We ran rev-vdW-DF2 on hafnium replacing bismuth in monoclinic Ba$_{2}$BiSbO$_{6}$ (substitution level 1/4) and found that its calculated widest gap near the Fermi level is 1.873 eV and its calculated gap between filled and empty levels is 0.000 eV. When sulfur replacing selenium in Sr$_{3}$Sc$_{2}$Cu$_{2}$O$_{5}$Se$_{2}$ (I4/mmm) (substitution level 1/4) is calculated with HSE06 (remark: doubtful: it includes the strain energy of another functional's geometry), the substitution energy is -0.02 eV. We ran MS-PBEl on the neutral indium self-interstitial in ordered In$_{0.5}$Ga$_{0.5}$P (Cm) (32-atom simulation cell, with respect to the elemental phases) (remark: doubtful: it includes the strain energy of another functional's geometry) and found that its formation energy is 4.17 eV. When zirconium tantalum aluminum carbide (ZrTa$_{3}$Al$_{2}$C$_{2}$) (P3m1) is calculated with PBEsol, the density of states within about 0.4 eV of the Fermi level is 0.324 states/eV per atom.